Calculated properties

| compound | space group | theory | result |
|---|---|---|---|
| Ga1 Ni4 Y1 | Cmmm | DFT (r2SCAN) | average Y Bader charge 1.71 e; average Ni Bader charge -0.44 e; average Ga Bader charge 0.03 e |
| Au2 Mn1 Zn5 | I4/mmm | DFT (r2SCAN) | d(log moment)/d(log volume) 0.75; bulk modulus 106 GPa |